First-principles data

An O atom (bonded to 1 In, 1 Ga and 1 Zn; 3.20 Å from the defect) at an O vacancy (charge +2; the missing O was bonded to 2 In and 1 Ga; nearest metals Ga at 2.2 Å, In at 2.5 Å, In at 2.6 Å, Ga at 3.1 Å and In at 3.4 Å) in a-InGaZnO (In:Ga:Zn = 1:4:1) was studied in HSE06 on r2SCAN geometries (remark: such values missed their lab check; a learned potential made the glass), where its electric quadrupole coupling constant C_Q of the O-17 nucleus equals 5.80 MHz.
An O atom (bonded to 2 Ga and 1 Zn; 3.75 Å from the defect) at interstitial H (charge -1; as a hydroxyl; nearest metals Ga at 2.4 Å, Zn at 2.5 Å, Zn at 2.5 Å, Zn at 2.6 Å and Zn at 3.0 Å) in amorphous ternary oxide containing gallium and zinc in a mole ratio of 1 to 5 was studied in r2SCAN (remark: such values missed their lab check; a learned potential made the glass; it may ionize in a larger cell; metals trap two of the electrons, and in HSE06 such forms are almost never as stable as charge +1; includes a lasting rearrangement of the glass), where its electric quadrupole coupling constant C_Q of the O-17 nucleus equals 4.88 MHz and its η (EFG) equals 0.82.